HSE06 run on GaAlAsSb (P3m1), -1% biaxial strain in the (0001) plane finished: calculated direct band gap = 1.200 eV
PBE run on CdMgTe2 (P-4m2) finished: electron effective mass m* = 0.12 m_0